compound  space group  case  theory  remark  result
bare Ru(0001)  -  HfCl4 adsorbed on a full inhibitor layer of trimethoxy(propyl)silane (bound by Si(nPr)(OMe)3 → SiC6H15O3* + ½ H2; 1.9 per nm²), less one molecule per cell,, 1.57 nm² cell  transition-state theory on r2SCAN+rVV10  not checked against measurements; with estimated vibrations  Arrhenius activation energy of molecular desorption (250 °C) 3.24 eV; log10 of the prefactor of molecular desorption in s⁻¹ (250 °C) 17.6; log10 of the rate constant of molecular desorption in s⁻¹ (150 °C) -21.0; log10 of the rate constant of molecular desorption in s⁻¹ (250 °C) -13.6; log10 of the rate constant of molecular desorption in s⁻¹ (350 °C) -8.6
atomic C on the stepped Mo(321) surface  -  1.8 C/nm², most stable site  rev-vdW-DF2  -  vibrational frequency of C in the fixed host (lowest of three modes) 344 cm⁻¹; vibrational frequency of C in the fixed host (middle of three modes) 482 cm⁻¹; vibrational frequency of C in the fixed host (highest of three modes) 488 cm⁻¹
As_S defect in a free-standing GaS monolayer  -  -  rev-vdW-DF2  not checked against measurements  formation energy when neutral (from solid As and α-S) 2.08 eV
diamond cubic Si  Fd-3m  B on Si's site next to interstitial Cr, charge 0, spin 5/2, about C3v symmetry, nucleus: Cr with 1 B at 2.25 Å and 9 Si at 2.47 to 2.79 Å, part of the defect and with the most spin  r2SCAN on HSE06 geometries  -  net spin on the atom (in its Voronoi cell) 3.588 electrons
a-SiO2 with a surface OH coverage of 4.1 per nm²  -  reaction O-H* + MoO2Cl2 → O-MoO2Cl* + HCl at a full inhibitor layer of acetylacetone (enol) (bound by Hacac → C5H7O2* + H*; 0.7 per nm²), 1.45 nm² supercell  HSE06-D3(BJ)//r2SCAN+rVV10  not checked against measurements; one patch of a glass that a learned potential made; the slab has a lower form  transition-state energy (relative to the separated reactants) -0.31 eV; activation barrier (from the adsorbed state) 0.77 eV; reaction energy (from the separated reactants to the adsorbed products) -0.84 eV; reaction energy (from the separated reactants to the separated products) -0.27 eV
tantalum disilicide  No. 180  Sb_Si at the (0001) stacking fault, R = 1/6[2-1-10]  r2SCAN  -  Bader charge of Sb (on the site nearest the fault plane) -0.42 e; distance from Sb to its nearest atom (on the site nearest the fault plane) 2.694 Å; Bader charge of Sb (far from the fault) -0.44 e; distance from Sb to its nearest atom (far from the fault) 2.686 Å; relaxation volume (far from the fault) 9.0 Å³
amorphous InGaZnO4 with 6.9 OH per nm²  -  reaction O-H* + Ru(tmm)(CO)3 → O-Ru(CO)3(tmm·H)* (Ru(tmm)(CO)3 = tricarbonyl(trimethylenemethane)ruthenium) at a full inhibitor layer of (dimethylamino)trimethylsilane (bound by SiMe3(NMe2) + H* → SiC3H9* + C2H7N; 3.4 per nm²), 1.16 nm² cell, gas at 10 Pa  transition-state theory on rev-vdW-DF2//r2SCAN+rVV10  not checked against measurements; a surface atom is drawn up, over an unknown barrier; from a constrained structure, not a true saddle; one patch of a glass that a learned potential made; the slab has a lower form; with estimated vibrations  Arrhenius activation energy of the reaction from the adsorbed state (250 °C) 3.31 eV; log10 of the rate constant of the reaction from the adsorbed state in s⁻¹ (250 °C) -19.0; log10 of the reaction probability per collision (250 °C) -34.0
SiH3N(C(CH3)(NCH3))(CH3) adsorbed at the (111) facet of Cu  -  -  rev-vdW-DF2  some starts fell apart, so it may be short-lived  longest Si-H bond length within the adsorbate 1.66 Å
amorphous In-Ga-Zn oxide (In:Ga:Zn = 3:1:1)  -  O atom (neighbours In at 2.07 Å (which has 5 O), In at 2.18 Å (6 O), In at 2.25 Å (6 O)), defect-free, quenched sample 4, 1 eV broadening, energy scale calibrated to ZnO's measured peak  r2SCAN with a full core hole  not checked against measurements; a learned potential made the glass  peak cross-section of the O K-edge absorption (1st of 2 peaks) 0.83 Mb; peak cross-section of the O K-edge absorption (2nd of 2 peaks) 1.03 Mb
gas-phase reaction Al(C2H5)2F → Al(C2H5)2 + F  -  -  rev-vdW-DF2//PBE0-D3(BJ)  not checked against measurements  reaction enthalpy at 298 K 671.0 kJ/mol
monoclinic hafnia  No. 14  Cd atom occupying a Hf lattice site (Cd_Hf), spin-polarized, total moment 1 μB at charge state +1 and 0 μB at charge state 0  r2SCAN  the same atoms are lower as another defect; such energies were too low in their lab check  vertical emission energy if radiative (electron capture at charge +1) 3.62 eV
sublimation of solid Ga2Br6 to gaseous Ga2Br6  -  crystalline molecular solid, P21/c symmetry, primitive-cell Z = 2  rev-vdW-DF2  this method missed its lab check on differences between like compounds  change in zero-point energy on sublimation -1.7 kJ/mol
B-niobium(V) oxide  No. 15  Sn atom occupying a Nb lattice site (Sn_Nb)  DD-RSH-CAM  this method missed its lab check on levels  zero phonon line (electron capture at charge 0) 3.09 eV; relaxation energy (electron capture at charge 0) 1.68 eV; mean phonon energy (electron capture at charge 0) 50 meV; lower bound on the Huang Rhys factor (electron capture at charge 0) 33.7; classical barrier to nonradiative capture (electron capture at charge 0) 0.29 eV; emission peak if radiative (electron capture at charge 0) 1.41 eV
gas-phase reaction InMe2(NMe2) → InMe(NMe2) + Me  -  -  a collision-limit estimate on CCSD(T)//PBE0-D3(BJ)  not checked against measurements  log10 of an upper bound on the high-pressure rate constant in s⁻¹ (200 °C) -11.2; log10 of an upper bound on the high-pressure rate constant in s⁻¹ (300 °C) -6.0; log10 of an upper bound on the high-pressure rate constant in s⁻¹ (400 °C) -2.4
bixbyite indium(III) oxide  -  Si atom occupying an In lattice site paired with an O self-interstitial (Si_In–O_i), charge +2, spin 1/2, on the In site with 6 O at a mean 2.19 Å, about C1 symmetry, nucleus: O with 1 O at 1.32 Å and 3 In at 2.21 to 2.49 Å, 1.32 Å from the atom with the most spin  DD-PBE0 on HSE06 geometries  -  isotropic ¹⁷O hyperfine coupling a -30.9 MHz; axial ¹⁷O hyperfine coupling b (A∥ = a + 2b) -61.8 MHz; quadrupole coupling eQVzz/h of ¹⁷O -14.6 MHz; net spin on the atom (in its Voronoi cell) 0.339 electrons
wurtzite Al0.75Sc0.25N with Be on 8.33% of the cation sites and O on 8.33% of the anion sites  -  fully relaxed Al32Sc12Be4N44O4 supercell, one special quasi-random structure  HSE06  -  longitudinal sound speed along c at open circuit 9.27 km/s